{"compound": "gaseous Ir(acac)(CO)", "system": "name: (acetylacetonato)(carbonyl)iridium", "method": "binary-encounter-Bethe (BEB) theory on Hartree-Fock orbitals with an ωB97M-V threshold", "remark": "not checked against measurements; Hartree-Fock's electronic state may differ from DFT's", "electron-impact TICS at 50 eV [Å²]": 20.6, "electron-impact TICS at 70 eV [Å²]": 22.3, "electron-impact TICS at 100 eV [Å²]": 22.2, "electron-impact TICS at 200 eV [Å²]": 18.3, "electron-impact TICS at 500 eV [Å²]": 11.1, "electron-impact TICS at 1000 eV [Å²]": 6.83}
{"compound": "gaseous IrCp(NMe3)", "system": "name: (cyclopentadienyl)(trimethylamine)iridium", "method": "binary-encounter-Bethe (BEB) theory on Hartree-Fock orbitals with an ωB97M-V threshold", "remark": "not checked against measurements; Hartree-Fock's electronic state may differ from DFT's", "electron-impact TICS at 50 eV [Å²]": 28.5, "electron-impact TICS at 70 eV [Å²]": 29.8, "electron-impact TICS at 100 eV [Å²]": 28.8, "electron-impact TICS at 200 eV [Å²]": 22.7, "electron-impact TICS at 500 eV [Å²]": 13.3, "electron-impact TICS at 1000 eV [Å²]": 8.06}
{"compound": "gaseous Ni(CO)(PMe3)", "system": "name: carbonyl(trimethylphosphine)nickel", "method": "binary-encounter-Bethe (BEB) theory on Hartree-Fock orbitals with an ωB97M-V threshold", "remark": "not checked against measurements; its ionization threshold is unsure; Hartree-Fock's electronic state may differ from DFT's", "electron-impact TICS at 50 eV [Å²]": 16.6, "electron-impact TICS at 70 eV [Å²]": 18.1, "electron-impact TICS at 100 eV [Å²]": 18.1, "electron-impact TICS at 200 eV [Å²]": 15.3, "electron-impact TICS at 500 eV [Å²]": 9.62, "electron-impact TICS at 1000 eV [Å²]": 6.04}
{"compound": "gaseous IrCp(CO)(NH3)", "system": "name: ammine(carbonyl)(cyclopentadienyl)iridium", "method": "binary-encounter-Bethe (BEB) theory on Hartree-Fock orbitals with an ωB97M-V threshold", "remark": "not checked against measurements; Hartree-Fock's electronic state may differ from DFT's", "electron-impact TICS at 50 eV [Å²]": 22.3, "electron-impact TICS at 70 eV [Å²]": 23.5, "electron-impact TICS at 100 eV [Å²]": 23.0, "electron-impact TICS at 200 eV [Å²]": 18.5, "electron-impact TICS at 500 eV [Å²]": 11.0, "electron-impact TICS at 1000 eV [Å²]": 6.69}